Calculated properties

Crystal; Space group; System; Theory; Remark; Result
tetragonal Pd18V2MgLi3; I4mm; -; SevenNet-0 (machine-learned potential); -; "G_H 36.95 GPa; isotropic Young's modulus in the Voigt–Reuss–Hill (VRH) scheme 101.2 GPa; c11 195.8 GPa; c12 79.28 GPa; c13 115.2 GPa; c33 155.5 GPa"
monoclinic SnGe5SeTe5; Cm; -; PET-OMat-S (machine-learned potential); -; "G_H 18.35 GPa; isotropic Young's modulus in the Voigt–Reuss–Hill (VRH) scheme 45.81 GPa; Hill-averaged Poisson ratio 0.248; longitudinal wave velocity of the polycrystalline aggregate 3.071 km/s; transverse acoustic velocity v_T in polycrystalline form 1.778 km/s; θ_D^el 192.2 K"
AgGaSe2O8; C2/m; -; MACE-MPA-0 (machine-learned potential); -; "G_H 15.01 GPa; isotropic Young's modulus in the Voigt–Reuss–Hill (VRH) scheme 40.17 GPa; Hill-averaged Poisson ratio 0.338; longitudinal wave velocity of the polycrystalline aggregate 3.797 km/s; transverse acoustic velocity v_T in polycrystalline form 1.879 km/s; θ_D^el 254.1 K"
tetragonal AlCd2AgTe4; I-42m; -; DFT-PBEsol; -; "G_H 15.56 GPa; isotropic Young's modulus in the Voigt–Reuss–Hill (VRH) scheme 41.90 GPa; c11 58.89 GPa; c12 38.60 GPa; c13 39.14 GPa"
tetragonal Al5NbTi2; I4/mmm; -; PET-OMat-S (machine-learned potential); -; "G_H 70.41 GPa; isotropic Young's modulus in the Voigt–Reuss–Hill (VRH) scheme 176.3 GPa; c11 176.6 GPa; c12 80.81 GPa; c13 92.96 GPa; c33 180.0 GPa"
tetragonal Al4Ni2CoW; P4/mmm; -; PET-OMat-S (machine-learned potential); doubtful: it relaxed to a cell whose proportions differ from the given one's by over 8%; "G_H 56.78 GPa; isotropic Young's modulus in the Voigt–Reuss–Hill (VRH) scheme 152.7 GPa; c11 233.7 GPa; c12 107.8 GPa; c13 149.4 GPa; c33 190.1 GPa"
hexagonal Ni5Zn; P-62m; -; PET-OMat-S (machine-learned potential); -; "G_H 69.92 GPa; isotropic Young's modulus in the Voigt–Reuss–Hill (VRH) scheme 185.9 GPa; relative energy E_rel (reference: Cmmm structure) 21.02 meV per atom; Hill-averaged Poisson ratio 0.329; longitudinal wave velocity of the polycrystalline aggregate 5.558 km/s; transverse acoustic velocity v_T in polycrystalline form 2.804 km/s"
Ba2CdO3; I4/mmm; -; SevenNet-l3i5 (machine-learned potential); -; "G_H 28.29 GPa; isotropic Young's modulus in the Voigt–Reuss–Hill (VRH) scheme 71.10 GPa; c11 100.2 GPa; c12 38.18 GPa; c13 27.83 GPa; c33 63.98 GPa"
rhombohedral Bi2CaS4; R-3m; -; PET-MAD-S 1.6+D3(BJ) (machine-learned potential); -; "G_H 25.08 GPa; isotropic Young's modulus in the Voigt–Reuss–Hill (VRH) scheme 62.09 GPa; c11 92.80 GPa; c12 23.10 GPa; c13 22.26 GPa; c33 49.64 GPa"
tetragonal Al4NPAs2; P-4m2; -; BEEF-vdW; -; "G_H 50.15 GPa; isotropic Young's modulus in the Voigt–Reuss–Hill (VRH) scheme 126.1 GPa; c11 166.8 GPa; c12 41.77 GPa; c13 62.62 GPa"
tetragonal Ni7Fe6Mn; P4/mmm; -; PET-OMat-S (machine-learned potential); -; "G_H 82.49 GPa; isotropic Young's modulus in the Voigt–Reuss–Hill (VRH) scheme 211.9 GPa; c11 304.8 GPa; c12 23.60 GPa; c13 141.8 GPa; c33 280.5 GPa"
tetragonal Cu2WTi3; P4/mmm; -; PET-MAD-S 1.6 (machine-learned potential); -; "G_H 36.91 GPa; isotropic Young's modulus in the Voigt–Reuss–Hill (VRH) scheme 101.5 GPa; c11 164.7 GPa; c12 137.5 GPa; c13 117.6 GPa; c33 150.1 GPa"
TiCu3; Pm-3m; on the lattice of TiPd3; EAM (force field); -; "G_H 19.36 GPa; isotropic Young's modulus in the Voigt–Reuss–Hill (VRH) scheme 53.60 GPa; c11 87.68 GPa; c12 71.57 GPa; c44 34.35 GPa; Hill-averaged Poisson ratio 0.384"
CaGeBr6; Fm-3m; -; DFT-PBEsol; -; "G_H 6.29 GPa; isotropic Young's modulus in the Voigt–Reuss–Hill (VRH) scheme 17.30 GPa; c11 55.10 GPa; c12 6.85 GPa; c44 1.33 GPa; Hill-averaged Poisson ratio 0.374"
cubic GaLiTl2F6; Fm-3m; -; PET-MAD-S 1.6 (machine-learned potential); -; "G_H 15.96 GPa; isotropic Young's modulus in the Voigt–Reuss–Hill (VRH) scheme 43.23 GPa; c11 56.13 GPa; c12 45.97 GPa; c44 32.66 GPa; Hill-averaged Poisson ratio 0.354"
tetragonal Cs2MnF4 (cesium tetrafluoromanganate(II)); I4/mmm; -; DFT (r2SCAN); -; "G_H 15.78 GPa; isotropic Young's modulus in the Voigt–Reuss–Hill (VRH) scheme 41.78 GPa; c11 71.31 GPa; c12 28.62 GPa; c13 23.91 GPa; c33 62.24 GPa"
MoRhNiAg; P4mm; -; PET-OMat-S (machine-learned potential); -; "G_H 63.55 GPa; isotropic Young's modulus in the Voigt–Reuss–Hill (VRH) scheme 170.7 GPa; Hill-averaged Poisson ratio 0.343; longitudinal wave velocity of the polycrystalline aggregate 5.037 km/s; transverse acoustic velocity v_T in polycrystalline form 2.460 km/s; θ_D^el 337.8 K"
La2TaNbO8; C2; -; DFT-PBEsol; -; "G_H 60.12 GPa; isotropic Young's modulus in the Voigt–Reuss–Hill (VRH) scheme 157.2 GPa; Hill-averaged Poisson ratio 0.308; longitudinal wave velocity of the polycrystalline aggregate 5.596 km/s; transverse acoustic velocity v_T in polycrystalline form 2.950 km/s"
monoclinic Pb2Te3; C2/c; -; GFN1-xTB (tight binding); doubtful: it relaxed to a cell whose proportions differ from the given one's by over 8%; "G_H 31.76 GPa; isotropic Young's modulus in the Voigt–Reuss–Hill (VRH) scheme 85.64 GPa; Hill-averaged Poisson ratio 0.348; longitudinal wave velocity of the polycrystalline aggregate 3.892 km/s; transverse acoustic velocity v_T in polycrystalline form 1.879 km/s; θ_D^el 203.7 K"
trigonal W2AlTlO8; P-3m1; -; DFT-PBEsol; -; "G_H 26.50 GPa; isotropic Young's modulus in the Voigt–Reuss–Hill (VRH) scheme 65.93 GPa; c11 129.2 GPa; c12 56.66 GPa; c13 17.74 GPa"
cubic ZnNiC6N6; Fm-3m; -; SG4; -; "G_H 13.16 GPa; isotropic Young's modulus in the Voigt–Reuss–Hill (VRH) scheme 36.64 GPa; c11 100.8 GPa; c12 34.24 GPa; c44 6.26 GPa"
Y2SnC; P63/mmc; -; PET-OMat-S (machine-learned potential); -; "G_H 47.96 GPa; isotropic Young's modulus in the Voigt–Reuss–Hill (VRH) scheme 118.2 GPa; c11 144.8 GPa; c12 39.07 GPa; c13 36.36 GPa; c33 147.4 GPa"
trigonal Cu5MgS5Se; P3m1; -; SevenNet-l3i5 (machine-learned potential); -; "G_H 16.84 GPa; isotropic Young's modulus in the Voigt–Reuss–Hill (VRH) scheme 47.29 GPa; c11 109.0 GPa; c12 70.77 GPa; c13 64.58 GPa; c33 122.4 GPa"
ZrTi3Bi2P2; P3m1; -; PET-MAD-S 1.6 (machine-learned potential); -; "G_H 64.65 GPa; isotropic Young's modulus in the Voigt–Reuss–Hill (VRH) scheme 161.0 GPa; c11 172.3 GPa; c12 62.91 GPa; c13 76.40 GPa; c33 172.1 GPa"
hexagonal Mn2NiCo; P-6m2; -; DFT-PBEsol; -; "G_H 136.2 GPa; isotropic Young's modulus in the Voigt–Reuss–Hill (VRH) scheme 353.5 GPa; c11 472.0 GPa; c12 242.2 GPa; c13 160.1 GPa; c33 556.6 GPa"
triclinic InAl3La4O12; P-1; -; MACE-MPA-0 (machine-learned potential); -; "G_H 90.42 GPa; isotropic Young's modulus in the Voigt–Reuss–Hill (VRH) scheme 230.6 GPa; Hill-averaged Poisson ratio 0.275; longitudinal wave velocity of the polycrystalline aggregate 6.679 km/s; transverse acoustic velocity v_T in polycrystalline form 3.720 km/s; θ_D^el 538.9 K"
tetragonal Ni7Mn; I4/mmm; -; PET-OMat-S (machine-learned potential); -; "G_H 89.10 GPa; isotropic Young's modulus in the Voigt–Reuss–Hill (VRH) scheme 229.9 GPa; c11 253.8 GPa; c12 150.4 GPa; c13 146.9 GPa; c33 249.5 GPa"
tetragonal AlNi5Mn; P4/mmm; -; PET-OMat-S (machine-learned potential); not the ground state; "G_H 59.56 GPa; isotropic Young's modulus in the Voigt–Reuss–Hill (VRH) scheme 156.4 GPa; Hill-averaged Poisson ratio 0.313; longitudinal wave velocity of the polycrystalline aggregate 5.469 km/s; transverse acoustic velocity v_T in polycrystalline form 2.854 km/s; θ_D^el 413.2 K"
orthorhombic SnZnAu2Sr; F222; F222 ordering; PET-OMat-S (machine-learned potential); -; "G_H 11.82 GPa; isotropic Young's modulus in the Voigt–Reuss–Hill (VRH) scheme 33.14 GPa; highest Γ-point phonon frequency of the simulation cell 146.4 cm^-1; total-energy difference E − E(ordered I-4m2) 5.096 meV per atom; Hill-averaged Poisson ratio 0.402; longitudinal wave velocity of the polycrystalline aggregate 2.795 km/s"
rhombohedral SnInAu; R3m; -; SevenNet-0 (machine-learned potential); -; "G_H 4.20 GPa; isotropic Young's modulus in the Voigt–Reuss–Hill (VRH) scheme 12.21 GPa; c11 42.79 GPa; c12 39.37 GPa; c13 48.36 GPa; c33 81.15 GPa"
monoclinic TaGdS4; C2/c; -; SevenNet-0 (machine-learned potential); -; "G_H 19.48 GPa; isotropic Young's modulus in the Voigt–Reuss–Hill (VRH) scheme 52.36 GPa; Hill-averaged Poisson ratio 0.344; longitudinal wave velocity of the polycrystalline aggregate 3.768 km/s; transverse acoustic velocity v_T in polycrystalline form 1.839 km/s; θ_D^el 218.2 K"
monoclinic PtCaP6; C2/m; in the SrPtP6 lattice; DFT (r2SCAN); -; "G_H 25.30 GPa; isotropic Young's modulus in the Voigt–Reuss–Hill (VRH) scheme 63.39 GPa; Hill-averaged Poisson ratio 0.253; longitudinal wave velocity of the polycrystalline aggregate 4.364 km/s; transverse acoustic velocity v_T in polycrystalline form 2.510 km/s"